## single Ir atom on suspended single-layer 1T-PtS2 with one V_S in the top face, adsorbed state for incidence from below
r²SCAN+rVV10 results
remark: this method missed its lab check
height above the sheet's mid-plane: -2.10 Å

## one Sb atom on free-standing monolayer 1T-ZrS2 with one S vacancy in the upper face, where it lands from above
r²SCAN+rVV10 results
remark: this method missed its lab check
height above the sheet's mid-plane: 2.04 Å

## Bi adatom on a free-standing 1H-NbS2 monolayer containing a single top-layer S vacancy, saddle-point geometry for through-sheet diffusion
rev-vdW-DF2 results
height above the sheet's mid-plane: -1.74 Å
Bader charge of Bi: 0.72 e
Hirshfeld moment of Bi: 0.00 μB
net spin moment: 0 μB
shortest Bi-S distance: 2.50 Å
shortest Bi-Nb distance: 3.28 Å

## lone tungsten atom on a free-standing one-layer InSe membrane with one missing Se atom in the top face, at its energetically most favourable site
r²SCAN+rVV10 results
height above the sheet's mid-plane: 0.02 Å
Bader charge of W: 0.06 e
Hirshfeld moment of W: 1.46 μB
net spin moment: 2 μB
shortest W-In distance: 2.68 Å
shortest W-Se distance: 2.83 Å

## W adatom on a free-standing 1H-NbS2 monolayer containing a single top-layer S vacancy, as adsorbed, incident from above
rev-vdW-DF2 results
remark: the same calculation in r2SCAN+rVV10 missed its lab check
height above the sheet's mid-plane: 1.85 Å

## one indium atom on an unsupported 1H-MoS2 monolayer with two neighbouring sulfur vacancies on the upper side, saddle-point geometry for through-sheet diffusion
r²SCAN+rVV10 results
height above the sheet's mid-plane: 0.59 Å
Bader charge of In: 0.51 e
Hirshfeld moment of In: 0.03 μB
net spin moment: 1 μB
shortest In-S distance: 2.58 Å
shortest In-Mo distance: 2.60 Å

## h-BN monolayer, free-standing, with a 21.8° tilt grain boundary of 5- and 7-membered rings with like-atom B-B bonds, and one Ti atom, adsorbed state for incidence from below
r²SCAN+rVV10 results
remark: this method missed its lab check
height above the sheet's mid-plane: -1.77 Å

## h-BN monolayer, free-standing, with a 21.8° tilt grain boundary of 5- and 7-membered rings with like-atom B-B bonds, and one Ag atom, adsorbed state for incidence from below
r²SCAN+rVV10 results
remark: this method missed its lab check
height above the sheet's mid-plane: -2.36 Å

## single Ni atom on suspended single-layer 1T-TiS2 with one V_S in the top face, saddle-point geometry for through-sheet diffusion
r²SCAN+rVV10 results
height above the sheet's mid-plane: -0.08 Å
Bader charge of Ni: 0.22 e
Hirshfeld moment of Ni: 0.01 μB
net spin moment: 2 μB
shortest Ni-S distance: 2.14 Å
shortest Ni-Ti distance: 2.45 Å

## one Rh atom on free-standing monolayer 1H-NbS2 with one S vacancy in the upper face, where it lands from below
rev-vdW-DF2 results
remark: the same calculation in r2SCAN+rVV10 missed its lab check
height above the sheet's mid-plane: -1.98 Å

## single Cu atom on a free-standing 1H-MoS2 sheet one layer thick, with one S vacancy on its upper face, stretched 4% biaxially, saddle-point geometry for through-sheet diffusion
r²SCAN+rVV10 results
remark: the top is a crossing of two electronic states
height above the sheet's mid-plane: -1.03 Å
Bader charge of Cu: 0.34 e
Hirshfeld moment of Cu: 0.03 μB
net spin moment: 1 μB
shortest Cu-S distance: 2.07 Å
shortest Cu-Mo distance: 2.54 Å

## single Ni atom on a free-standing 1H-MoS2 sheet one layer thick, with one S vacancy on its upper face, stretched 4% biaxially, saddle-point geometry for through-sheet diffusion
r²SCAN+rVV10 results
height above the sheet's mid-plane: -0.09 Å
Bader charge of Ni: 0.19 e
Hirshfeld moment of Ni: 0.16 μB
net spin moment: 2 μB
shortest Ni-S distance: 2.22 Å
shortest Ni-Mo distance: 2.30 Å